[HISS] HZO (HfZrO₄) [No. 7], C substituting for O (C_{O}), on the O site with 2 Hf + 2 Zr neighbours at a mean 2.19 Å, and after taking an electron on the O site with 2 Hf + 2 Zr neighbours at a mean 2.19 Å, net spin 0 μB at charge +4 and 1 μB at charge +3, in a metastable form at charge +3 (remark: it has rearranged away from the named sites; such values missed their lab check): vertical emission energy if radiative (electron capture at charge +4) = 0.34 eV, vertical photoionization energy (electron release from charge +3) = 2.96 eV
[optB86b-vdW on r²SCAN geometries] RhAl [Pm-3m], Y migration by the vacancy mechanism, on Rh's site, paired with a vacancy of Rh (remark: not checked against measurements; may not be converged with the cell's size): solute-vacancy binding energy (positive if they attract) = 0.35 eV
[PBEsol on HSE06 geometries] alpha-Al2O3 [R-3c], Ru on Al's site, charge +1, spin 1, about C1 symmetry, nucleus: O with 3 Al at 1.86 to 2.02 Å and 1 Ru at 1.95 Å, 1.95 Å from the atom with the most spin: isotropic ¹⁷O hyperfine coupling a = -1.36 MHz, axial ¹⁷O hyperfine coupling b (A∥ = a + 2b) = 4.32 MHz, net spin on the atom (in its Voronoi cell) = 0.102 electrons
[rev-vdW-DF2 with HSE06 band edges] InAl₃As₄ [No. 215], Li interstitial (Liᵢ), an ordered alloy, with the pure elements as reservoirs (remark: a lower state may be missing; not checked against measurements): formation energy with Fermi level in mid gap = -0.40 eV, most stable charge with Fermi level in mid gap = 1 e